transition-state theory on RPBE with r2SCAN+rVV10's prefactor gives a single Mo adatom on Cu(100) with Al in a quarter of its top layer (remark: not checked against measurements; the added element's arrangement is assumed) a rate per path of hopping in the easiest direction (25 °C) of 24000 s⁻¹, a rate per path of hopping in the easiest direction (100 °C) of 1e+06 s⁻¹, a rate per path of hopping in the easiest direction (250 °C) of 7.1e+07 s⁻¹ and a rate per path of hopping in the easiest direction (400 °C) of 7.5e+08 s⁻¹.